With DFT (PBE), we obtain for Ru$_4$GeC$_3$ (R3m, rhombohedral) a volume of 13 Å³/atom.
Calculations on CsLiTa$_2$O$_6$ (R3m, rhombohedral) with DFT (PBEsol) yield a volume of 13 Å³/atom.
Calculations on Ag3Cu3Sn2 (Pmm2) (-0.5% biaxial strain in the (100) plane) with DFT (PBEsol) yield a volume of 16 Å³/atom.
Calculations on CsLaNF (R3m, rhombohedral) (+3% uniaxial strain along [11-20]) with PBE+D3(BJ) yield a volume of 23 Å³/atom.